compound; symmetry; functional; result
YZr2Cu; P4mm; DFT (r2SCAN); resistivity times mean free path, ρλ (along c) 38.49 10⁻¹⁶ Ω m²
TiCu3Zn4; P4/mmm; DFT (r2SCAN); volume 13.2 Å³ per atom